First-principles data

r2SCAN gives an O atom (bonded to 4 Zn; 3.15 Å from the defect) at interstitial H (charge -1; as H on metal; nearest metals Zn at 1.7 Å, In at 1.9 Å, Ga at 2.9 Å, In at 3.1 Å and Ga at 3.5 Å) in amorphous InGaZnO₄ generated with a cooling rate of 270 K/ps (remark: not checked against measurements; a learned potential made the glass; usually not the lowest form at this charge; includes a lasting rearrangement of the glass; without the cell's charged background, about 0.2 eV higher per unit of positive charge; with the core hole its sign may differ) an initial-state O 1s binding-energy shift (relative to its element's mean in the defect-free film) of -0.66 eV and an initial-state O 1s binding-energy shift (relative to the same atom without the defect) of 0.06 eV.